Within DFT-r2SCAN, Co4Pd3 (No. 139) is found to have a maximum local magnetic moment of 2.10 μ_B, a μ_0M of 1.14 T, an abs((N_↑ − N_↓)/(N_↑ + N_↓)) at E_F of 62 % and an energy gain of the FM state over the most stable alternative spin configuration of 10 meV per magnetic atom.
Lu2NS (No. 194) was studied in linear response in PBEsol, where its λ_e-ph equals 0.35.
Bi2Pd3S2 (No. 199) was studied in DFT-r2SCAN, where its density equals 9.02 g/cm3, its energy above the convex hull of competing phases equals -2 meV atom⁻¹, its cohesive energy E_c equals 3.64 eV per atom and its D(E_F) equals 0.22 per eV per atom.
Within DFT-r2SCAN, AcSi3 (P63/mmc) is found to have a V/N of 21 Å^3/atom.